First-principles data

* wurtzite GaN doped with 16.7% B on the cation sites, (0001) film, +3% biaxial strain, one Ga$_{40}$B$_{8}$N$_{48}$ SQS: PBEsol (remark: not checked against measurements) piezoelectrically stiffened longitudinal sound velocity along the c axis 8.18 km/s